Calculated properties

Compound; Space group; Case; Theory; Theoretical band gap [eV]; lab value
Cu2ZnSnSe2Te2; C2; ε = +2.25% along [001], all other strain components zero; GGA-PBEsol; 0.00; -
MnGaGe; P4/nmm; -; rSCAN; 0.00; -
RbRuS2; C2/c; -; r²SCAN; 0.00; -
Cu2ZnSiS2Se2; P1; -; r²SCAN; 1.56; -
Mg2CdZnTe4; I-42m; -; GLLB-SC; 2.75; -
Zr2InB; R-3m; -; HSE; 0.00; -
AgZnCdTlS4; Aem2; -; AM05; 0.51; -
beta-molybdenum monoboride; Cmcm; +1% biaxial (100) strain at constant perpendicular cell length; DFT-LDA; 0.00; unstrained MoB (β, Cmcm): band gap 0 eV (metallic, no gap)
laughing gas; Pnma; -; GLLB-SC; 9.02; -
LuSc3O6; R-3; -; HSE; 5.90; -
Mg2AgAlS4; I-4; -; SCAN0; 4.47; -
RbSeO2F; P21/m; +1.6% biaxial (001) strain at constant perpendicular cell length; HSE; 5.25; -